Relaxed structures from a DFT study of Ca on Al's site next to Si on Al's site in AlN (P63mc)

They can include metastable forms, forms that only their symmetry keeps from distorting, and reference structures, such as a clean host or a free molecule. Many lattices were held, and may come from another functional. Learned potentials proposed many of the starting structures, and made any amorphous part.

A supercell with the defect (34 Al, 1 Ca, 36 N and 1 Si atoms, charge +1, net moment 1 μB), relaxed in r2SCAN:
72
Lattice="-7.7678 -2.6908 -4.9789 7.7678 2.6908 -4.9789 4.6607 -8.0725 4.9789" pbc="T T T"
N 1.577 -0.872 -8.073
N -1.565 -0.886 -7.976
Al 0.048 -1.821 -7.492
N -3.478 -2.006 -5.71
N 0.213 -1.916 -5.654
N -1.547 -4.482 -5.563
N 1.589 -4.522 -5.566
N 4.68 -4.482 -5.592
N 3.139 -1.785 -5.569
N 4.619 0.889 -5.497
Ca -1.642 -0.943 -5.092
Al 1.559 -6.283 -4.969
Al 4.64 -6.257 -4.979
Al 0.055 -3.613 -4.98
Al 3.118 -3.589 -4.987
Al 1.575 -0.921 -4.972
Al 4.678 -0.921 -4.981
Al 6.211 1.802 -4.984
Al -3.137 -3.701 -4.947
N -4.658 -6.274 -3.081
N -1.542 -6.271 -3.076
N 1.545 -6.275 -3.078
N 4.684 -6.258 -3.107
N 7.763 -6.284 -3.06
N -3.1 -3.583 -3.071
N 0.01 -3.58 -3.08
N 3.122 -3.602 -3.079
N 6.222 -3.59 -3.08
N 1.554 -0.898 -3.074
N 4.664 -0.934 -3.098
N 7.773 -0.92 -3.089
N -1.564 -0.902 -2.861
Al 4.602 0.867 -2.624
Al 0.007 -7.171 -2.486
Al 6.195 -7.17 -2.495
Al -3.1 -7.15 -2.502
Al 3.124 -7.109 -2.514
Al -4.661 -4.48 -2.48
Al -1.535 -4.474 -2.488
Al 1.554 -4.479 -2.493
Al 4.676 -4.485 -2.5
Al 7.779 -4.475 -2.494
Al 3.106 -1.81 -2.503
Al 6.224 -1.796 -2.491
Al 9.325 -1.795 -2.477
Al -3.111 -1.798 -2.421
Al -0.005 -1.795 -2.447
N -1.614 -9.868 -0.626
N 0.04 -7.185 -0.579
N 6.106 -7.114 -0.559
N 3.2 -6.864 -0.64
N -1.538 -4.486 -0.597
N 4.705 -4.529 -0.552
N 7.776 -4.478 -0.599
N 10.879 -4.467 -0.562
N 1.539 -4.449 -0.599
N 3.088 -1.84 -0.602
N 0.001 -1.795 -0.538
Al -0.123 -8.953 0.032
Al -1.54 -6.27 -0.004
Al 7.737 -6.251 -0.002
Al 1.565 -6.211 0.007
Si 4.656 -6.22 -0.004
Al -0.003 -3.583 0.008
Al 3.091 -3.614 0.009
Al 6.256 -3.577 0.015
Al 1.55 -0.899 -0.004
N 4.65 -6.263 1.787
N 1.564 -6.276 1.896
N 7.725 -6.259 1.872
Al 3.092 -7.183 2.516
Al 6.201 -7.181 2.46

A supercell with the defect (34 Al, 1 Ca, 36 N and 1 Si atoms, charge +1, net moment 1 μB), relaxed in HSE06:
72
Lattice="-7.7678 -2.6908 -4.9789 7.7678 2.6908 -4.9789 4.6607 -8.0725 4.9789" pbc="T T T"
N 1.577 -0.871 -8.072
N -1.565 -0.885 -7.975
Al 0.049 -1.822 -7.487
N -3.481 -2.01 -5.714
N 0.203 -1.914 -5.651
N -1.546 -4.483 -5.563
N 1.59 -4.523 -5.566
N 4.682 -4.483 -5.593
N 3.138 -1.786 -5.569
N 4.619 0.889 -5.491
Ca -1.647 -0.935 -5.088
Al 1.56 -6.283 -4.969
Al 4.641 -6.258 -4.981
Al 0.057 -3.61 -4.982
Al 3.118 -3.59 -4.988
Al 1.57 -0.925 -4.974
Al 4.677 -0.924 -4.982
Al 6.213 1.803 -4.985
Al -3.135 -3.713 -4.943
N -4.658 -6.274 -3.082
N -1.541 -6.271 -3.075
N 1.545 -6.275 -3.078
N 4.685 -6.258 -3.108
N 7.764 -6.284 -3.059
N -3.099 -3.582 -3.07
N 0.01 -3.581 -3.08
N 3.123 -3.602 -3.079
N 6.222 -3.591 -3.08
N 1.554 -0.898 -3.075
N 4.665 -0.935 -3.098
N 7.773 -0.92 -3.09
N -1.566 -0.902 -2.859
Al 4.605 0.867 -2.643
Al 0.007 -7.171 -2.486
Al 6.194 -7.171 -2.493
Al -3.1 -7.15 -2.504
Al 3.126 -7.107 -2.515
Al -4.662 -4.48 -2.479
Al -1.533 -4.475 -2.489
Al 1.554 -4.478 -2.493
Al 4.677 -4.485 -2.5
Al 7.78 -4.474 -2.494
Al 3.105 -1.811 -2.504
Al 6.226 -1.796 -2.492
Al 9.325 -1.795 -2.477
Al -3.111 -1.798 -2.415
Al -0.006 -1.796 -2.447
N -1.611 -9.868 -0.627
N 0.043 -7.186 -0.578
N 6.103 -7.113 -0.557
N 3.201 -6.862 -0.639
N -1.537 -4.487 -0.597
N 4.706 -4.53 -0.551
N 7.777 -4.479 -0.6
N 10.88 -4.467 -0.561
N 1.537 -4.448 -0.6
N 3.09 -1.838 -0.602
N 0.001 -1.795 -0.538
Al -0.132 -8.947 0.036
Al -1.539 -6.269 -0.004
Al 7.734 -6.25 -0.003
Al 1.566 -6.207 0.007
Si 4.655 -6.218 -0.005
Al -0.003 -3.582 0.008
Al 3.089 -3.613 0.007
Al 6.257 -3.578 0.015
Al 1.55 -0.9 -0.003
N 4.65 -6.263 1.784
N 1.564 -6.275 1.896
N 7.725 -6.259 1.873
Al 3.092 -7.182 2.517
Al 6.2 -7.182 2.458

A supercell with the defect (34 Al, 1 Ca, 36 N and 1 Si atoms, charge +1, net moment 1 μB), relaxed in PBEsol:
72
Lattice="-7.7678 -2.6908 -4.9789 7.7678 2.6908 -4.9789 4.6607 -8.0725 4.9789" pbc="T T T"
N 1.582 -0.868 -8.077
N -1.564 -0.888 -7.976
Al 0.048 -1.818 -7.542
N -3.434 -1.97 -5.687
N 0.276 -1.943 -5.68
N -1.553 -4.476 -5.561
N 1.588 -4.519 -5.567
N 4.674 -4.48 -5.59
N 3.14 -1.784 -5.57
N 4.618 0.894 -5.507
Ca -1.582 -0.977 -5.109
Al 1.552 -6.289 -4.969
Al 4.637 -6.255 -4.977
Al -3.15 -3.662 -4.961
Al 0.046 -3.643 -4.966
Al 3.119 -3.586 -4.983
Al 1.606 -0.895 -4.957
Al 4.683 -0.909 -4.979
Al 6.203 1.804 -4.981
N -4.662 -6.276 -3.077
N -1.547 -6.269 -3.075
N 1.54 -6.275 -3.078
N 4.677 -6.258 -3.102
N 7.758 -6.281 -3.059
N -3.104 -3.582 -3.072
N 0.007 -3.577 -3.075
N 3.117 -3.6 -3.078
N 6.214 -3.587 -3.077
N 1.552 -0.895 -3.069
N 4.661 -0.928 -3.094
N 7.771 -0.925 -3.091
N -1.558 -0.904 -2.881
Al 4.595 0.871 -2.574
Al -3.103 -7.151 -2.501
Al 0 -7.171 -2.481
Al 6.195 -7.165 -2.5
Al 3.119 -7.113 -2.511
Al -4.658 -4.48 -2.487
Al -1.546 -4.473 -2.49
Al 1.554 -4.482 -2.489
Al 4.671 -4.485 -2.497
Al 7.773 -4.477 -2.499
Al 3.107 -1.808 -2.493
Al 6.218 -1.795 -2.49
Al 9.324 -1.8 -2.483
Al -3.114 -1.794 -2.437
Al -0.005 -1.793 -2.436
N -1.624 -9.862 -0.621
N 0.028 -7.182 -0.577
N 6.104 -7.116 -0.558
N 3.197 -6.887 -0.634
N -1.542 -4.485 -0.597
N 1.537 -4.46 -0.598
N 4.699 -4.533 -0.552
N 7.768 -4.473 -0.601
N 10.874 -4.465 -0.567
N 3.084 -1.851 -0.597
N -0.001 -1.796 -0.528
Al -0.097 -8.968 0.019
Al -1.543 -6.272 -0.003
Al 1.56 -6.229 0.006
Si 4.651 -6.223 -0.002
Al 7.739 -6.246 -0.003
Al -0.003 -3.591 0.003
Al 3.088 -3.618 0.011
Al 6.245 -3.574 0.015
Al 1.558 -0.892 -0.013
N 4.649 -6.262 1.789
N 1.56 -6.277 1.897
N 7.724 -6.255 1.873
Al 3.092 -7.184 2.507
Al 6.201 -7.174 2.47

A supercell with the defect (34 Al, 1 Ca, 36 N and 1 Si atoms, charge +1, net moment 1 μB), relaxed in RPBE:
72
Lattice="-7.7678 -2.6908 -4.9789 7.7678 2.6908 -4.9789 4.6607 -8.0725 4.9789" pbc="T T T"
N 1.583 -0.867 -8.078
N -1.564 -0.888 -7.976
Al 0.048 -1.818 -7.542
N -3.441 -1.974 -5.69
N 0.277 -1.943 -5.68
N -1.553 -4.474 -5.561
N 1.59 -4.52 -5.568
N 4.675 -4.48 -5.591
N 3.142 -1.785 -5.571
N 4.616 0.894 -5.504
Ca -1.585 -0.978 -5.104
Al 1.552 -6.29 -4.968
Al 4.636 -6.254 -4.977
Al -3.151 -3.666 -4.961
Al 0.048 -3.643 -4.967
Al 3.12 -3.586 -4.984
Al 1.608 -0.896 -4.958
Al 4.684 -0.91 -4.979
Al 6.203 1.804 -4.981
N -4.662 -6.276 -3.077
N -1.547 -6.268 -3.075
N 1.539 -6.275 -3.078
N 4.678 -6.258 -3.103
N 7.759 -6.282 -3.059
N -3.103 -3.58 -3.073
N 0.007 -3.576 -3.077
N 3.117 -3.6 -3.079
N 6.215 -3.587 -3.077
N 1.552 -0.895 -3.069
N 4.661 -0.929 -3.094
N 7.771 -0.925 -3.09
N -1.558 -0.903 -2.874
Al 4.594 0.871 -2.579
Al -3.103 -7.151 -2.502
Al 0 -7.17 -2.481
Al 6.195 -7.165 -2.5
Al 3.12 -7.113 -2.513
Al -4.657 -4.48 -2.487
Al -1.545 -4.473 -2.49
Al 1.554 -4.481 -2.49
Al 4.671 -4.484 -2.498
Al 7.773 -4.477 -2.499
Al 3.107 -1.809 -2.494
Al 6.218 -1.795 -2.49
Al 9.325 -1.8 -2.483
Al -3.113 -1.794 -2.433
Al -0.005 -1.793 -2.433
N -1.626 -9.863 -0.622
N 0.029 -7.184 -0.577
N 6.104 -7.117 -0.558
N 3.196 -6.885 -0.635
N -1.541 -4.486 -0.598
N 1.536 -4.459 -0.598
N 4.7 -4.531 -0.552
N 7.768 -4.473 -0.602
N 10.874 -4.465 -0.565
N 3.083 -1.852 -0.598
N 0 -1.796 -0.526
Al -0.101 -8.968 0.019
Al -1.542 -6.273 -0.004
Al 1.56 -6.228 0.006
Si 4.651 -6.222 -0.002
Al 7.738 -6.246 -0.003
Al -0.004 -3.591 0.003
Al 3.088 -3.618 0.01
Al 6.246 -3.573 0.014
Al 1.558 -0.892 -0.013
N 4.648 -6.263 1.79
N 1.561 -6.278 1.897
N 7.722 -6.254 1.872
Al 3.092 -7.184 2.51
Al 6.201 -7.174 2.469
